Calculated properties

Within DFT (r2SCAN), Nb$_2$B$_2$C (space group P-6m2) is found to have a r2SCAN superconducting gap anisotropy on the Fermi surface of 71 %, a ξ$_0$ (clean limit, r2SCAN) of 42 nm, a λ$_L$ (clean limit, r2SCAN) of 63 nm, a r2SCAN-calculated λ × mean-squared phonon energy of 1150 meV², an ω$_{log}$ (r2SCAN) of 28.8 meV and a thermodynamic critical field H$_c$ at 0 K of 96 mT.

Within r2SCAN+rVV10, InSbO3 (space group Pnma) is found to have a magnetization M of 0.00 μB/atom.

Li$_{16}$Cu$_{32}$GaGe$_3$Si$_{12}$ (space group Im-3m) was studied in DFT (r2SCAN), where its G equals 57 GPa and its E equals 147 GPa.

ordered Ge$_{0.75}$Si$_{0.25}$O$_2$ (space group Pmmm) was studied in DFT (r2SCAN), where its D$_{calc}$ equals 5.80 g/cc, its energy above the lowest-energy combination of other phases equals 62 meV per atom and its energy of cohesion equals 5.31 eV atom⁻¹.

NdTiNbO6 (space group P3) was studied in DFT (r2SCAN) (remark: 4f levels left out), where its calculated E$_g$ equals 4.00 eV.

Within r2SCAN, from the Fermi surface, Ca2Ta2O6F (space group Fd-3m) is found to have a direction-averaged plasma frequency of 0.50 eV.

Sn$_3$Te$_2$Se (space group Pnma) was studied in r2SCAN+rVV10, where its V/N equals 30.6 A^3/atom.

Within hybrid DFT (HSE06), Cs$_2$ZnPb (space group Cmcm) is found to have a calculated E$_g$ of 0.62 eV.

TaMo$_3$ (space group P4/mmm) was studied in DFT (r2SCAN), where its calculated E$_g$ equals 0.00 eV.

Within r2SCAN+U, TmCuO2 (space group R-3m) is found to have a B$_0$ of 136 GPa.

Within hybrid DFT (HSE06), rhombohedral Ba$_2$BiSbO$_6$ is found to have a calculated E$_g$ of 2.87 eV.

Ti$_7$NbN$_8$ (space group Fm-3m) was studied in DFT (r2SCAN), where its bulk resistivity at room temperature equals 27.2 μΩ cm.

Within Boltzmann equation in r2SCAN, BeH$_2$ (space group P4$_1$2$_1$2) is found to have a Wigner coherence term as a fraction of the total lattice thermal conductivity at 300 K (r2SCAN, Boltzmann transport) of 3.59 %, a κ$_{ph}$ anisotropy ratio (max/min, 300 K, r2SCAN-BTE) of 1.28, a worst-direction phonon thermal conductivity k$_{ph}$ at 300 K (Boltzmann transport, r2SCAN) of 13.11 W/m·K, a r2SCAN Boltzmann-equation mean phonon linewidth relative to frequency at 300 K of 3.39 % and an average κ$_L$ (r2SCAN, 300 K) of 14.3 W/m·K.

TaPt2 (space group Cmcm) (gap: HSE06, wavelength: 365, period: 100, width: 30, height: 150) was studied in r2SCAN, with independent particles, where its film refractive index at 365 nm equals 4.71 and its 365 nm k value of the film equals 3.24.

Within r2SCAN+rVV10, Ca2Pd3O8 (space group C2/m) (no spin) is found to have a V/N of 12.6 A^3/atom.

V$_7$SbO$_{20}$ (space group P4/n) was studied in r2SCAN+rVV10, where its V/N equals 11.9 A^3/atom.

Within r2SCAN+rVV10, Mo2IrB3 (space group Cmcm) is found to have a D$_{calc}$ of 11.31 g/cc, an energy above the lowest-energy combination of other phases of 129 meV per atom, an energy of cohesion of 6.75 eV atom⁻¹ and a density of states at the Fermi level of 0.31 per eV per atom.

Within r2SCAN+U, Pt$_2$TiO$_6$ (space group P4$_2$/mnm) (temperature: 300) is found to have a lattice thermal conductivity along the most conductive direction at 300 K (BTE, r2SCAN+U) of 36.55 W/m·K, a r2SCAN+U BTE mean phonon thermal conductivity at 300 K neglecting phonon-isotope scattering of 30.35 W/m·K, a four-phonon scattering fraction for heat-carrying modes at 300 K from the Boltzmann transport equation with r2SCAN+U of 3.7 %, a MFP above which phonons contribute half of κ$_L$ at 300 K from the Boltzmann transport equation with r²SCAN+U of 86.9 nm, a lattice thermal conductivity along the a axis at 300 K from the Boltzmann transport equation with r2SCAN+U of 26.74 W/m·K and a lattice thermal conductivity along the b axis at 300 K (BTE, r2SCAN+U) of 26.74 W/m·K.

Within DFT (r2SCAN), NaLa3O4 (space group I4132) (no spin) is found to have a V/N of 16.4 A^3/atom.

Ti$_4$Be$_5$Si$_3$ (space group Pm) was studied in DFT (r2SCAN), where its V/N equals 12.0 A^3/atom.

Within DFT (r2SCAN), CdAu$_2$SnS$_4$ (space group P-42c) is found to have a D$_{calc}$ of 6.09 g/cc, an energy above the lowest-energy combination of other phases of 39 meV per atom and an energy of cohesion of 3.26 eV atom⁻¹.

Rb4FeCrO8 (space group P21/m) was studied in DFT (r2SCAN), where its ⁵⁷Fe quadrupole splitting equals 0.06 mm/s.

Dy$_6$WO$_{12}$ (space group R-3) was studied in DFT (r2SCAN), where its G equals 74.7 GPa and its E equals 194 GPa.

Within Boltzmann equation in r2SCAN+U, CmVO4 (space group I41/amd) (remark: without scattering by spins) is found to have a lattice thermal conductivity anisotropy κ$_{max}$/κ$_{min}$ at 300 K (r2SCAN+U, BTE) of 1.20, a κ$_{lat}$ along the lowest-conductivity axis (T = 300 K, BTE, r²SCAN+U) of 7.35 W/m·K and a r2SCAN+U direction-averaged lattice thermal conductivity κ$_L$ at 300 K of 7.84 W/m·K.